DFT results

CuAg$_3$Cd$_2$Ge$_2$S$_4$Se$_4$ [C2]
functional: PET-OMat-S (machine-learned potential)
aggregate shear-wave velocity V$_S$: 1.859 km/s
Θ$_D$ (elastic): 214.3 K